First-principles data

Sn substituting for one Ru atom at a depth of 4.2 Å in Ru/Si-terminated RuSi(110) (CsCl structure) / r2SCAN+rVV10 on rescaled rev-vdW-DF2 geometries (remark: the same calculation in rev-vdW-DF2 missed its lab check on pure metals) / substitutional energy of Sn at the Ru site (reference states: crystalline α-Sn and Ru) 5.41 eV
W substituting for one Sc atom at a depth of 4.9 Å in Al/Sc-terminated Al3Sc(111) / RPBE on rescaled rev-vdW-DF2 geometries (remark: the same calculation in rev-vdW-DF2 missed its lab check on pure metals) / E_sub (W replacing Sc, solid W and Sc as references) 1.92 eV
Si-terminated C54 TiSi2(111) slab with As substituted at one Si site 4.4 Å below the surface, lattice parameters a < b < c / BEEF-vdW on rescaled rev-vdW-DF2 geometries (remark: the same calculation in rev-vdW-DF2 missed its lab check on pure metals; the clean surface is partly reconstructed) / ΔE for host + AsH3(g) → host with As in place of one Si + 3/2 H2(g) + Si(s) -0.48 eV
one Cu atom replacing one Si atom 0.4 Å under the Si-terminated (10-12) face of NbSi2 / RPBE on rescaled rev-vdW-DF2 geometries (remark: the same calculation in rev-vdW-DF2 missed its lab check on pure metals) / E_sub (Cu replacing Si, solid Cu and Si as references) 1.19 eV / segregation energy ΔE_seg referenced to a like site 4.1 Å beneath the surface (negative values favour this site) -0.29 eV
single C impurity on a subsurface Ni site 5.2 Å deep in ferromagnetic Ni(100), C does not stay on-site when relaxed / RPBE on rescaled rev-vdW-DF2 geometries (remark: the same calculation in rev-vdW-DF2 missed its lab check on pure metals) / substitutional incorporation energy of C from CH4 gas, with 2 H2 released and the displaced Ni placed in ferromagnetic solid Ni 3.32 eV
Hf substituting for one Pd atom at a depth of 1.9 Å in Pd(100) / RPBE on rescaled rev-vdW-DF2 geometries (remark: the same calculation in rev-vdW-DF2 missed its lab check on pure metals) / E_sub (Hf replacing Pd, solid Hf and Pd as references) -4.27 eV / segregation energy ΔE_seg referenced to a like site 3.9 Å beneath the surface (negative values favour this site) -0.24 eV
Rh substituted at the Mo position in non-crystalline MoN, sample mean, one value per site / RPBE on r2SCAN geometries (remark: not checked against measurements; a learned potential made the glass) / substitution energy with bulk Rh and bulk Mo as reference states 1.47 eV
Ti substituted at the W position in non-crystalline W2N, sample mean, one value per site / DFT-r2SCAN (remark: not checked against measurements; a learned potential made the glass) / substitution energy with bulk Ti and bulk W as reference states -1.14 eV
Mo substituting for one Rh atom at a depth of 2.2 Å in Rh(111) / RPBE on rescaled rev-vdW-DF2 geometries (remark: the same calculation in rev-vdW-DF2 missed its lab check on pure metals) / E_sub (Mo replacing Rh, solid Mo and Rh as references) -1.42 eV / segregation energy ΔE_seg referenced to a like site 4.3 Å beneath the surface (negative values favour this site) -0.44 eV
substitutional Mg at the Ti site 1.3 Å below the Al-terminated γ-TiAl(110) surface, hkl relative to the axes of the 4-atom unit cell / rev-vdW-DF2 (remark: this method missed its lab check on pure metals) / E_sub (Mg replacing Ti, solid Mg and Ti as references) 0.65 eV / segregation energy ΔE_seg referenced to a like site 4.2 Å beneath the surface (negative values favour this site) -0.18 eV
B substituting for one Cu atom at a depth of 2.1 Å in Cu(111) / RPBE on rescaled rev-vdW-DF2 geometries (remark: the same calculation in rev-vdW-DF2 missed its lab check on pure metals) / ΔE for host + BH3(g) → host with B in place of one Cu + 3/2 H2(g) + Cu(s) 0.99 eV / segregation energy ΔE_seg referenced to a like site 4.1 Å beneath the surface (negative values favour this site) -0.07 eV
substitutional Mg at the Co site 0.7 Å below the Si-terminated CoSi2(111) surface, Mg does not stay on-site when relaxed / RPBE on rescaled rev-vdW-DF2 geometries (remark: the same calculation in rev-vdW-DF2 missed its lab check on pure metals; the thin clean slab is slightly more stable with its upper planes slid) / ΔE for host + Mg(s) → host with Mg replacing one Co + Co(s, ferromagnetic) 1.29 eV
substitutional P at the Ni site 0.5 Å below the Ni/Si-terminated NiSi(111) surface, phosphorus atom shifts off its nominal site on relaxing, crystal axes b < a < c / r2SCAN+rVV10 on rescaled rev-vdW-DF2 geometries (remark: the same calculation in rev-vdW-DF2 missed its lab check on pure metals) / E_f(P_Ni) vs. PH3(g) − 3/2 H2(g) and FM solid Ni 0.42 eV / segregation energy ΔE_seg referenced to a like site 4.0 Å beneath the surface (negative values favour this site) -2.17 eV
Al substituting for one Ir atom at a depth of 4.4 Å in Ir(111) / BEEF-vdW on rescaled rev-vdW-DF2 geometries (remark: the same calculation in rev-vdW-DF2 missed its lab check on pure metals) / E_sub (Al replacing Ir, solid Al and Ir as references) -1.32 eV
one Ag atom replacing one Al atom 5.8 Å under the Al-terminated (100) face of RuAl / rev-vdW-DF2 (remark: this method missed its lab check on pure metals) / E_sub (Ag replacing Al, solid Ag and Al as references) 3.37 eV
Al in place of one Si atom 3.0 Å below the Si-terminated NiSi2(111) surface / BEEF-vdW on rescaled rev-vdW-DF2 geometries (remark: the same calculation in rev-vdW-DF2 missed its lab check on pure metals) / E_sub (Al replacing Si, solid Al and Si as references) -0.81 eV / segregation energy ΔE_seg referenced to a like site 4.6 Å beneath the surface (negative values favour this site) -0.03 eV
W substituting for one Ru atom at a depth of 0.7 Å in Ru(10-10) / r2SCAN+rVV10 on rescaled rev-vdW-DF2 geometries (remark: the same calculation in rev-vdW-DF2 missed its lab check on pure metals) / E_sub (W replacing Ru, solid W and Ru as references) -0.44 eV / segregation energy ΔE_seg referenced to a like site 4.6 Å beneath the surface (negative values favour this site) -0.24 eV
substitutional C at the Ni site 4.3 Å below the Al-terminated NiAl(100) surface, C does not stay on-site when relaxed / RPBE on rescaled rev-vdW-DF2 geometries (remark: the same calculation in rev-vdW-DF2 missed its lab check on pure metals; the clean slab may be magnetic; run without spin, though it may be magnetic) / substitutional incorporation energy of C from CH4 gas, with 2 H2 released and the displaced Ni placed in ferromagnetic solid Ni 4.87 eV
substitutional Si at the Al site 4.1 Å below the Al/Co-terminated CoAl(110) surface / BEEF-vdW on rescaled rev-vdW-DF2 geometries (remark: the same calculation in rev-vdW-DF2 missed its lab check on pure metals) / E_sub (Si replacing Al, solid Si and Al as references) -0.02 eV
substitutional F at the Si site 5.1 Å below the Si/Ti-terminated Ti5Si3(0001) surface, F does not stay on-site when relaxed / rev-vdW-DF2 (remark: this method missed its lab check on pure metals; run without spin, though it may be magnetic) / incorporation energy of F in place of Si (F supplied by gaseous HF minus ½ H2, displaced atom going to crystalline Si) 2.25 eV
Mo(110) with one top-layer Mo atom replaced by Ag / r2SCAN+rVV10 on rescaled rev-vdW-DF2 geometries (remark: the same calculation in rev-vdW-DF2 missed its lab check on pure metals) / E_sub (Ag replacing Mo, solid Ag and Mo as references) 0.34 eV / segregation energy ΔE_seg referenced to a like site 4.4 Å beneath the surface (negative values favour this site) -1.66 eV
Br in place of one Ir atom 4.4 Å below the Al/Ir-terminated IrAl(110) surface / rev-vdW-DF2 (remark: this method missed its lab check on pure metals) / incorporation energy of Br in place of Ir (Br supplied by gaseous HBr minus ½ H2, displaced atom going to crystalline Ir) 5.81 eV
W in place of one N atom 0.8 Å below the N-terminated ε-TaN(10-11) surface, W does not stay on-site when relaxed / r2SCAN+rVV10 on rescaled rev-vdW-DF2 geometries (remark: the same calculation in rev-vdW-DF2 missed its lab check on pure metals) / substitution energy (W taken from solid W, N returned to gaseous NH3 minus 3/2 H2) 3.73 eV
Si-terminated tetragonal WSi2(112) surface with one Si atom at 2.5 Å depth replaced by B / BEEF-vdW on rescaled rev-vdW-DF2 geometries (remark: the same calculation in rev-vdW-DF2 missed its lab check on pure metals) / ΔE for host + BH3(g) → host with B in place of one Si + 3/2 H2(g) + Si(s) 0.12 eV / segregation energy ΔE_seg referenced to a like site 4.4 Å beneath the surface (negative values favour this site) -0.67 eV